formula  functional  interfacial work of separation [J m-2]  minimum distance across the interface d_min [angstrom]  interface dipole [eV]
InN (10-10)/SrTiO3 (100) stack  r2SCAN+rVV10  1.48  1.95  -0.670